Within r2SCAN+rVV10, CsRb2InP2 (Ibam) is found to have an average partial charge on cesium by Bader partitioning of 0.66 e, an average partial charge on rubidium by Bader partitioning of 0.74 e, an average partial charge on indium by Bader partitioning of 0.76 e and an average partial charge on phosphorus by Bader partitioning of -1.45 e.
Zr6RuIr5 (P2/m) was studied in r2SCAN, where its optical reflectivity R at 450 nm equals 46 %, its optical reflectivity R at 550 nm equals 54 %, its optical reflectivity R at 633 nm equals 58 % and its optical reflectivity R at 650 nm equals 58 %.
Ni3RhGe4 (Pm) was studied in r2SCAN, where its Ni–Ge nearest-neighbor distance equals 2.32 Å and its Rh–Ge nearest-neighbor distance equals 2.39 Å.
Ni2Zn2Ga (C2/m) was studied in r2SCAN, where its average partial charge on nickel by Bader partitioning equals -0.30 e, its average partial charge on zinc by Bader partitioning equals 0.18 e and its average partial charge on gallium by Bader partitioning equals 0.25 e.
CoNiP6 (C2/m) was studied in r2SCAN, where its optical reflectivity R at 450 nm equals 51 %, its optical reflectivity R at 550 nm equals 48 %, its optical reflectivity R at 633 nm equals 44 % and its optical reflectivity R at 650 nm equals 43 %.
TiTaAlC (P6_3mc) was studied in r2SCAN, where its E_form equals -0.73 eV per atom.
Within r2SCAN, AmZnPO (R-3m) is found to have a ρλ along the worst axis of 80.2 ×10⁻¹⁶ Ω m² and a transport spin polarization Pt of 100 %.
Within r2SCAN+rVV10, Sr2YbAsCl3 (P4/mmm) is found to have a hole effective mass in the ab plane of 41 m0 and a c-axis hole effective mass of 8.3 m0.
Zr2TiNiPd3As4 (Pm) was studied in r2SCAN, where its ρλ along the worst axis equals 285 ×10⁻¹⁶ Ω m².
Ac2Au3Al4Sn (P-4m2) was studied in r2SCAN, where its Vzz(Ac) equals 13.6 ×10²¹ V/m², its electric field gradient asymmetry η at the actinium nucleus equals 0.85, its Vzz(Sn) equals -20.8 ×10²¹ V/m² and its electric field gradient asymmetry η at the tin nucleus equals 0.00.
Within r2SCAN with spin–orbit coupling, Co2Rh7 (P-31m) is found to have a Co orbital moment for magnetization along the c axis of 0.094 μ_B and a Co orbital moment for magnetization along [1 −1 0] of 0.081 μ_B.
Within r2SCAN+U+rVV10, Tl2HgMnBr6 (P-1) is found to have an effective mass of holes in the [110] direction of 0.41 m0 and a mh* at 2° from [101] of 0.63 m0.
ZrTi2Sb3 (Pmc2_1) was studied in r2SCAN, where its Sb 5p electron count per atom (filled states) equals 3.7 and its antimony 5p band centre (filled states only, Fermi level at zero) equals -2.96 eV.
Within r2SCAN, Zr2Ir (Pnma) is found to have an unscreened plasma frequency of 3.08 eV, a Fermi velocity vF (rms) of 3.06 ×10⁵ m/s, a product of electrical resistivity ρ and carrier mean free path λ of 18.6 ×10⁻¹⁶ Ω m², a smallest principal plasma frequency of 2.64 eV, a maximum Drude plasma frequency of 3.46 eV and a ρ0λ along the best axis of 16.4 ×10⁻¹⁶ Ω m².
Y2NBr3 (C2/m) was studied in r2SCAN+rVV10, where its Vzz(N) equals 1.89 ×10²¹ V/m², its electric field gradient asymmetry η at the nitrogen nucleus equals 0.26, its magnitude of e²qQ/h at the N site equals 0.932 MHz and its max. NQR freq. (N) equals 0.760 MHz.
MgNi2As (Cmcm) was studied in r2SCAN, where its average partial charge on magnesium by Bader partitioning equals 1.62 e, its average partial charge on nickel by Bader partitioning equals -0.44 e and its average partial charge on arsenic by Bader partitioning equals -0.74 e.
Within r2SCAN, NaInSiF6 (P312) is found to have a hole effective mass in the ab plane of 2.1 m0 and a c-axis hole effective mass of 1.7 m0.
NaCuMgSe2 (P2/c) was studied in r2SCAN shifted to the HSE06 gap, where its direct optical absorption onset E_onset at 1 μm⁻¹ equals 3.61 eV, its calculated absorption onset relative to the band gap equals 0.50 eV, its direct optical absorption onset E_onset at 10 μm⁻¹ equals 3.88 eV, its α_dir(589 nm) equals 0.00 per μm and its maximum theoretical PV efficiency for a 0.5-micrometer-thick absorber (direct absorption only) equals 0.8 %.
Within r2SCAN, ZnSc2(SeO3)4 (Pc) is found to have an effective electron mass at 17° to the ab-plane normal of 4.0 m0, an electron effective mass along a direction 17° from [100] of 5.8 m0 and an electron mass parallel to the b-axis of 10 m0.
Within r2SCAN, Rb5Ni2O4 (P-1) is found to have an E_form of -1.18 eV per atom.
Y4GaTeS2 (P2/m) was studied in r2SCAN, where its Im ε_inter at ħω = 0.5 eV equals 23, its Im ε_inter at ħω = 0.75 eV equals 21, its Im ε_inter at ħω = 1 eV equals 18, its Im ε_inter at ħω = 1.25 eV equals 15, its Im ε_inter at ħω = 1.5 eV equals 13 and its Im ε_inter at ħω = 2 eV equals 9.1.
Ba3SrCa2S6 (C2/m) was studied in r2SCAN+rVV10, where its out-of-plane hole effective mass (⊥ ab) equals 0.91 m0, its hole mass along the a-axis equals 1.0 m0 and its mh* (∥ b) equals 1.0 m0.
Hf4Zr3N8 (C2/m) was studied in r2SCAN, where its unscreened plasma frequency equals 5.94 eV, its Fermi velocity vF (rms) equals 9.27 ×10⁵ m/s, its product of electrical resistivity ρ and carrier mean free path λ equals 13.6 ×10⁻¹⁶ Ω m², its smallest principal plasma frequency equals 5.88 eV, its maximum Drude plasma frequency equals 6.07 eV and its ρ0λ along the best axis equals 13.3 ×10⁻¹⁶ Ω m².
CrCoPt2 (P4/mmm) was studied in r2SCAN, where its elastic tensor component C11 equals 303 GPa, its elastic tensor component C12 equals 138 GPa, its elastic tensor component C13 equals 148 GPa, its elastic tensor component C33 equals 306 GPa, its elastic tensor component C44 equals 137 GPa and its elastic tensor component C66 equals 146 GPa.